## H interstitial in amorphous In-Ge-O (In:Ge = 5:1), 155-atom cell, configuration 4
HSE06 + transition-state theory with r2SCAN prefactors results
remark: a learned potential made the glass; the activation energy is too high, to judge by measurements on In-Ga-Zn oxides
activation energy of the defect's diffusivity (charge +1, 100 to 400 °C): 1.11 eV
log10 of the diffusivity's Arrhenius prefactor in cm²/s (charge +1, 100 to 400 °C): -1.9